Q: What does r²SCAN give for cubic ZrAuIn in No. 216 (-2.25% biaxial strain in the (111) plane, other dimensions held)?
A: The strain energy per atom is 21.32 meV/atom and the avg. in-plane stress (+ = tension) is -7.090 GPa.

Q: What does rVV10 give for monoclinic Se$_2$S in No. 5 (+0.5% biaxial strain in the (010) plane) (remark: doubtful: it relaxed to a cell whose proportions differ from the given one's by over 8%)?
A: The strain energy per atom is 0.244 meV/atom and the avg. in-plane stress (+ = tension) is 0.304 GPa.

Q: What does r²SCAN give for trigonal In$_2$GaN$_3$ in No. 164 (-0.75% uniaxial strain along [0001])?
A: The strain energy per atom is 0.810 meV/atom and the axial stress under uniaxial loading (tensile positive) is -2.894 GPa.

Task: estimate the MACE-MPA-0 (machine-learned potential) result for spinel CdAl$_2$O$_4$ (+1.5% shear strain between [110] and [001]).
Answer: strain energy per atom 0.809 meV/atom and shear component of the stress tensor 1.598 GPa

Q: What does rigid-ion Morse (force field) give for anatase TiO2 in I41/amd (-1% biaxial strain in the (100) plane)?
A: The strain energy per atom is 2.235 meV/atom and the avg. in-plane stress (+ = tension) is -3.217 GPa.

Task: estimate the LAK result for Mg3NSb in Pm-3m (+0.8% biaxial strain in the (001) plane).
Answer: strain energy per atom 1.052 meV/atom and avg. in-plane stress (+ = tension) 1.343 GPa

Task: estimate the LDA result for cubic AlVO$_4$ in No. 216 (-2% biaxial strain in the (001) plane).
Answer: strain energy per atom 3.669 meV/atom and avg. in-plane stress (+ = tension) -1.430 GPa

Q: What does r2SCAN+rVV10 give for SnO in Pmn21 (-1% biaxial strain in the (001) plane)?
A: The strain energy per atom is 0.648 meV/atom and the avg. in-plane stress (+ = tension) is -0.551 GPa.

Q: What does PBEsol give for Cu2HgSiS4 in Pc (+4.5% shear strain between [001] and [010])?
A: The strain energy per atom is 3.287 meV/atom and the shear component of the stress tensor is 1.242 GPa.

Task: estimate the PBEsol result for trigonal GaBP$_2$ in No. 156 (+1.6% biaxial strain in the (10-10) plane).
Answer: strain energy per atom 6.524 meV/atom and avg. in-plane stress (+ = tension) 4.253 GPa

Task: estimate the PET-OMAD-S (machine-learned potential) result for rhombohedral MgCdSSe in No. 160 (-0.75% biaxial strain in the (0001) plane).
Answer: strain energy per atom 0.738 meV/atom and avg. in-plane stress (+ = tension) -0.647 GPa

Q: What does GFN1-xTB (tight binding) give for α-Ti (-2.4% uniaxial strain along [1-100], other dimensions held)?
A: The strain energy per atom is 6.146 meV/atom and the axial stress under uniaxial loading (tensile positive) is -6.204 GPa.

Task: estimate the r²SCAN result for half-Heusler TiPdGe (-0.75% biaxial strain in the (110) plane).
Answer: strain energy per atom 1.716 meV/atom and avg. in-plane stress (+ = tension) -1.952 GPa

Q: What does MACE-MPA-0 (machine-learned potential) give for rhombohedral ZnPbF$_6$ in No. 148 (+2% uniaxial strain along [1-100])?
A: The strain energy per atom is 0.938 meV/atom and the axial stress under uniaxial loading (tensile positive) is 0.991 GPa.

Q: What does PBEsol give for rhombohedral InGaPAs in No. 160 (-4.5% biaxial strain in the (0001) plane)?
A: The strain energy per atom is 46.53 meV/atom and the avg. in-plane stress (+ = tension) is -7.334 GPa.

Q: What does PET-MAD-S 1.6 (machine-learned potential) give for La3AlO in Pm-3m (+3.38% shear strain between [110] and [001])?
A: The strain energy per atom is 3.650 meV/atom and the shear component of the stress tensor is 1.348 GPa.

Q: What does r²SCAN give for orthorhombic InAl$_3$N$_4$ in No. 38 (-2.4% uniaxial strain along [100])?
A: The strain energy per atom is 6.270 meV/atom and the axial stress under uniaxial loading (tensile positive) is -7.136 GPa.

Task: estimate the vdW-DF result for zinc-blende MgSe (+1.5% biaxial strain in the (001) plane).
Answer: strain energy per atom 1.835 meV/atom and avg. in-plane stress (+ = tension) 0.684 GPa

Task: estimate the MACE-MPA-0 (machine-learned potential) result for SnS2 in Fd-3m (+1.8% shear strain between [001] and [110]).
Answer: strain energy per atom 0.816 meV/atom and shear component of the stress tensor 0.610 GPa

Q: What does PET-OMAD-S (machine-learned potential) give for orthorhombic NbPt$_2$ in No. 71 (+1.5% shear strain between [100] and [001])?
A: The strain energy per atom is 0.833 meV/atom and the shear component of the stress tensor is 1.122 GPa.

Task: estimate the Stillinger-Weber (force field) result for Cd4HgSeTe4 in I-4 (+1.2% uniaxial strain along [110]).
Answer: strain energy per atom 0.741 meV/atom and axial stress under uniaxial loading (tensile positive) 0.612 GPa

Q: What does rigid-ion Morse (force field) give for rutile SnO2 in P42/mnm (+1.6% uniaxial strain along [110], other dimensions held)?
A: The strain energy per atom is 3.949 meV/atom and the axial stress under uniaxial loading (tensile positive) is 6.428 GPa.

Task: estimate the LDA result for cinnabar (HgS) in No. 154 (-1.6% biaxial strain in the (11-20) plane).
Answer: strain energy per atom 2.663 meV/atom and avg. in-plane stress (+ = tension) -1.232 GPa

Q: What does PBEsol give for monoclinic Pb$_2$ZrTiO$_6$ in No. 8 (-3% biaxial strain in the (010) plane)?
A: The strain energy per atom is 18.47 meV/atom and the avg. in-plane stress (+ = tension) is -7.615 GPa.

Q: What does PBEsol give for monoclinic Lu$_2$BiAsO$_8$ in No. 5 (-2.4% biaxial strain in the (001) plane)?
A: The strain energy per atom is 11.23 meV/atom and the avg. in-plane stress (+ = tension) is -6.485 GPa.

Q: What does SevenNet-0 (machine-learned potential) give for rutile VO2 in P42/mnm (+0.75% biaxial strain in the (110) plane)?
A: The strain energy per atom is 2.600 meV/atom and the avg. in-plane stress (+ = tension) is 2.848 GPa.

Task: estimate the r2SCAN+D3(BJ) result for ε-InSe in No. 187 (+2.4% biaxial strain in the (0001) plane).
Answer: strain energy per atom 8.456 meV/atom and avg. in-plane stress (+ = tension) 1.873 GPa

Task: estimate the PET-MAD-S 1.6+D3(BJ) (machine-learned potential) result for triclinic Li$_2$CaMgBr$_4$Cl$_2$ in No. 1 (+2% uniaxial strain along [010], other dimensions held).
Answer: strain energy per atom 1.466 meV/atom and axial stress under uniaxial loading (tensile positive) 0.944 GPa

Task: estimate the SCAN+rVV10 result for rhombohedral C in No. 166 (+1.2% uniaxial strain along [0001]).
Answer: strain energy per atom 0.081 meV/atom and axial stress under uniaxial loading (tensile positive) 0.476 GPa

Q: What does CHGNet 0.3.0 (machine-learned potential) give for VS in Pnma (+0.5% biaxial strain in the (001) plane)?
A: The strain energy per atom is 0.553 meV/atom and the avg. in-plane stress (+ = tension) is 1.153 GPa.

Q: What does r²SCAN give for monoclinic HfZrNiS$_4$ in No. 8 (+2% biaxial strain in the (001) plane, other dimensions held)?
A: The strain energy per atom is 8.860 meV/atom and the avg. in-plane stress (+ = tension) is 3.527 GPa.

Q: What does r²SCAN give for rhombohedral Li$_7$TaO$_6$ in No. 146 (+1.2% uniaxial strain along [0001])?
A: The strain energy per atom is 0.635 meV/atom and the axial stress under uniaxial loading (tensile positive) is 1.855 GPa.